Computed values

crystal, space group, case, method, remark, result
zinc oxide, -, "Li-S pair (LiZn–SO), most favourable atomic arrangement for each defect charge", HSE06, its two charges lie on unlike sites or axes; not checked against measurements, (-/+) defect level above the top of the valence band 0.97 eV; linear pressure coefficient of ε(+1/-1) − E_VBM -11 meV/GPa; pressure derivative of the (+1/-1) level depth below the conduction-band minimum 28 meV/GPa
quartz (silica), "P3221, trigonal", "Sn-H pair (Sn(Si)–H(i)), total magnetic moment 1 μB for q = 0 and 0 μB for q = -1", DD-r²SCAN, it has rearranged away from the named sites, (-/0) defect level above the top of the valence band 6.21 eV; (-/0) defect level below the bottom of the conduction band 4.37 eV
β-gallium oxide, -, "Ti atom occupying a Ga lattice site (TiGa), Ga site with O coordination number 6 and average bond distance 2.00 Å, supercell moment 0 μB for charge +1, 1 μB for charge 0", r2SCAN, this method missed its lab check, (0/+) defect level above the top of the valence band 2.98 eV; (0/+) defect level below the bottom of the conduction band 0.05 eV
4H-silicon carbide, -, "Mg-P pair (MgSi–PC), on the quasi-cubic site of C and the quasi-cubic site of Si, net spin 2 μB at charge +1 and 1 μB at charge 0", HISS, the spin is unsure; this method missed its lab check, (0/+) defect level above the top of the valence band 0.70 eV; (0/+) defect level below the bottom of the conduction band 2.98 eV
monoclinic ZrO2, P21/c, "Ga on Zr's site next to a vacancy of O, in its lowest form at each charge", r2SCAN, one charge would lose its carrier to a band; not checked against measurements, (+/2+) defect level above the top of the valence band -0.14 eV; linear pressure coefficient of ε(+2/+1) − E_VBM 2 meV/GPa; pressure derivative of the (+2/+1) level depth below the conduction-band minimum -2 meV/GPa
hafnium oxide, "P42/nmc, tetragonal", Ca atom occupying a Hf lattice site (CaHf), DD-RSH-CAM, -, (2-/0) defect level above the top of the valence band 2.24 eV; (2-/0) defect level below the bottom of the conduction band 5.11 eV
substitutional point defect Nb_N in an unsupported h-BN monolayer, -, -, r²SCAN+rVV10+SOC, such values missed their lab check, (+/2+) defect level above the top of the valence band -1.68 eV; ε(+2/+1) vs. vacuum -7.72 eV
magnesium aluminate spinel, -, P atom occupying a Mg lattice site (PMg), HSE06, a charge may not be stable; the host's gap may be too narrow, (0/+) defect level above the top of the valence band 5.28 eV; (0/+) defect level below the bottom of the conduction band 1.90 eV; (-/0) defect level above the top of the valence band 5.48 eV; (-/0) defect level below the bottom of the conduction band 1.71 eV
cubic Y2O3, Ia-3, interstitial Co, r²SCAN with HSE06 band edges, a lower state may be missing; less sure for a partly filled d or f shell; the host's gap may be too narrow, (+/2+) defect level above the top of the valence band 2.57 eV; (+/2+) defect level below the bottom of the conduction band 3.08 eV; (-/+) defect level above the top of the valence band 4.65 eV; (-/+) defect level below the bottom of the conduction band 1.00 eV
HZO, "Pc, monoclinic", "W-H pair (W(Hf)–H(i)), μ_tot(q = -2) = 1 μB, μ_tot(q = -3) = 0 μB, q = -3 in a metastable atomic configuration", DD-r²SCAN, -, (3-/2-) defect level above the top of the valence band 5.77 eV; (3-/2-) defect level below the bottom of the conduction band 0.56 eV
Mg3CdTe4, "P-43m, cubic", "Fe atom occupying a Cd lattice site (FeCd), atomically ordered alloy", DD-RSH-CAM, "spin-orbit coupling matters here, and is left out; less sure for a partly filled d or f shell; this method missed its lab check", (0/+) defect level above the top of the valence band 0.23 eV; (0/+) defect level below the bottom of the conduction band 3.12 eV
α-Al2O3, R-3c, "Cl on O's site next to N on O's site, in its lowest form at each charge", HSE06, its two charges lie on unlike sites or axes; not checked against measurements, (0/+) defect level above the top of the valence band 2.63 eV; linear pressure coefficient of ε(+1/0) − E_VBM 1 meV/GPa; pressure derivative of the (+1/0) level depth below the conduction-band minimum 50 meV/GPa
hexagonal La2O3, P-3m1, "Ni on La's site, net spin 2 μB at charge -1 and 1 μB at charge -2, in a metastable form at charge -1", HISS, it has rearranged away from the named sites; this method missed its lab check, (2-/-) defect level above the top of the valence band 3.83 eV; (2-/-) defect level below the bottom of the conduction band 2.06 eV
zircon-type hafnium silicate, -, "Co atom occupying a Hf lattice site (CoHf), total magnetic moment 5 μB for q = 0 and 4 μB for q = -1", HSE06, -, (-/0) defect level above the top of the valence band 0.89 eV; (-/0) defect level below the bottom of the conduction band 6.36 eV
wurtzite BeO, P63mc, interstitial Fe, HSE06, a lower state may be missing; not converged with the cell's size; less sure for a partly filled d or f shell; the host's gap may be too narrow; this method missed its lab check, (4-/2-) defect level above the top of the valence band 9.20 eV; (4-/2-) defect level below the bottom of the conduction band 0.37 eV
Zn on Sn's site beside a vacancy of S in free-standing monolayer 1T-SnS2, -, -, HSE06, the same atoms are lower as another defect; one charge is never the lowest in HSE06 (negative U); an unsure charge correction; such values missed their lab check, (+/2+) defect level above the top of the valence band 0.87 eV; (+/2+) defect level below the bottom of the conduction band 1.65 eV; ε(+2/+1) vs. vacuum -6.57 eV